{"compound": "Ag4PbSiS6", "space_group": "#8", "method": "r2SCAN", "mean distance from Pb to its 4 nearest neighbours [Å]": 2.562, "mean distance from Si to its 4 nearest neighbours [Å]": 2.148}
{"compound": "Pb3HgSTe3", "space_group": "Pm", "method": "HSE06", "mean distance from Pb to its 4 nearest neighbours [Å]": 3.098}
{"compound": "Rb4SnPbAs4", "space_group": "I222", "method": "HSE06", "mean distance from Pb to its 4 nearest neighbours [Å]": 2.719}
{"compound": "ordered PbGe1.5Si1.5", "space_group": "#6", "method": "r2SCAN", "mean distance from Pb to its 4 nearest neighbours [Å]": 2.711}
{"compound": "PbC2N2S2", "space_group": "#15", "method": "r2SCAN", "mean distance from Pb to its 4 nearest neighbours [Å]": 2.687}
{"compound": "Cu2Pb3GeAs6", "space_group": "#1", "method": "r2SCAN", "mean distance from Pb to its 4 nearest neighbours [Å]": 2.745}
{"compound": "AgAuPbO2", "space_group": "#15", "method": "r2SCAN", "mean distance from Pb to its 4 nearest neighbours [Å]": 2.362}
{"compound": "CuPb2As3", "space_group": "#9", "method": "r2SCAN", "mean distance from Pb to its 4 nearest neighbours [Å]": 2.758}